First-principles data

| crystal | symmetry | system | method | result |
|---|---|---|---|---|
| orthorhombic BaMgSi | Pnma, No. 62 | - | r2SCAN+rVV10 | ΔH_f -0.4 eV per atom |
| monoclinic ordered MnBr₀.₅Cl₁.₅ | P2₁, No. 4 | - | r2SCAN+U | crystallographic density D_x 3.44 g/cm3; energy above the convex hull of competing phases 29 meV atom⁻¹ |
| RbCuCl3 | I4/mcm | element: Cu | r2SCAN+U+V (U and V by linear response) | largest atomic magnetic moment from r²SCAN+U+V 0.63 μB |
| orthorhombic NiGeSe | Pca2₁, No. 29 | - | DFT-PBE | crystallographic density D_x 7.00 g/cm3; energy above the convex hull of competing phases -1 meV atom⁻¹; E_coh per atom 4.00 eV per atom; N(E_F) 0.13 per eV per atom |
| monoclinic NiFeO(AsO₄) | C2/m, No. 12 | - | r2SCAN+U | volume per atom 13 Å^3/atom |
| manganite (manganese(III) oxide hydroxide) | - | - | r2SCAN+U+rVV10 | maximum spin polarization of the current over all directions 0.0 %; maximum altermagnetic splitting ΔE_max 0.00 eV; average altermagnetic spin splitting 0.000 eV; energy gain of the most stable altermagnetic configuration over the lowest non-altermagnetic one -44.0 meV per magnetic atom |
| trigonal PtTh₂F₂ | P3̄m1, No. 164 | - | r2SCAN+rVV10 | volume per atom 21 Å^3/atom |
| monoclinic PTeO₃F₃ | P2₁/c, No. 14 | - | DFT-r2SCAN | net spin moment 0.0 μ_B/atom |